Computed values

1. In0.25Ga0.75As0.4375P0.5625/In0.375Al0.625P on GaAs(001): HSE06 + SOC conduction band offset of In0.375Al0.625P with respect to In0.25Ga0.75As0.4375P0.5625 -0.0168 eV, valence band offset of In0.25Ga0.75As0.4375P0.5625 with respect to In0.375Al0.625P 0.560 eV, calculated Eg(In0.25Ga0.75As0.4375P0.5625) 1.60 eV, calculated Eg(In0.375Al0.625P) 2.14 eV